W6Ir5Pt in Pmm2 / DFT-PBEsol / theoretical electronic band gap 0.00 eV